DFT results

crystal & space group & case & method & result \\
\hline
Cu3GaAl10O18 & C2/m & - & DD-r2SCANH with spin-orbit coupling & calculated electronic band gap 4.96 eV \\
tetragonal Ti-Co-Al compound Ti$_2$CoAl$_3$ & P-4m2 & (100) surface & r2SCAN & γ$_{surf}$ 2.06 J m⁻² \\
tetragonal Ca$_4$LaAsTe$_4$ & I4/m & (001) surface & r2SCAN+rVV10 & γ$_{surf}$ 0.50 J m⁻² \\
monoclinic Sr$_{12}$GdBi$_{10}$Cu$_{12}$ScS$_{36}$ & Pm & - & r2SCAN & bulk modulus B$_0$ 55 GPa \\
monoclinic cesium palladium antimonide CsPd$_2$Sb$_2$ & C2/m & - & r2SCAN & magnetic moment 0.00 Bohr magnetons per atom \\
eta′-Cu$_6$Sn$_5$ & - & (21-1) surface & RPBE & work function 4.24 eV \\
tetragonal yttrium chromium carbide YCr$_4$C$_4$ & I4/m & - & r2SCAN & largest atomic magnetic moment 0.86 μ_B; net magnetization 0.43 T; modulus of the electron spin polarization P(E$_F$) 40 %; E(lowest non-FM order) − E(FM) 14 meV per magnetic atom \\
rhombohedral Ga$_3$Al$_2$O$_6$(AsO$_4$) & R-3 & - & r2SCAN+rVV10 & heat of formation -2.29 eV/atom \\